PET-OMat-S (machine-learned potential) predicts that a Ti2V2Mn(110) slab (space group I4/mmm) (film thickness 8.5 Å) has a surface formation energy of 2.06 J/m². r2SCAN predicts that a Fr3IrF6(110) slab (space group Fm-3m) (film thickness 10.2 Å) has a surface formation energy of 0.28 J/m².